Computed values

DFT-PBEsol gives tetragonal Pt4NiCu3 (No. 123) a calculated density of 16.23 g/cm³, an average nearest-neighbour interatomic distance of 2.613 angstrom, a cell parameter a of 3.847 angstrom, a c lattice constant of 7.116 angstrom and an average distance between Pt and its 8 nearest neighbours of 2.620 angstrom.